DFT results

We ran r2SCAN+U on VClF2 (Cc) and found that its shear modulus μ is 19.3 GPa and its tensile modulus is 51.5 GPa.
When the potassium lanthanum titanium oxide KLaTi2O6 (I-42m) is calculated with HSE, the mean atomic volume is 11.8 Å^3/atom.
When CsTl4BrF4 (P2/m) is calculated with GGA-PBEsol, the mean atomic volume is 24.7 Å^3/atom.
When the mercury gallium chloride HgGaCl4 (P-1) is calculated with rev-vdW-DF2, the mass per unit volume is 4.25 g/cm³ and the ΔE vs. competing phases is 8 meV per atom.
We ran r²SCAN on KLiP2O6 (C2) and found that its magnetic moment per atom is 0.00 μB/atom.
We ran GGA-PBE on the cesium barium vanadium bromide Cs2BaVBr6 (P21/c) and found that its heat of formation is -1.63 eV per atom.
We ran r²SCAN on the cesium silver sulfide Cs3AgS2 (R-3c) and found that its high-frequency dielectric constant is 3.46.
We ran HSE on the strontium copper vanadium sulfide SrCuVS3 (Cmcm) and found that its calculated E_g is 1.01 eV.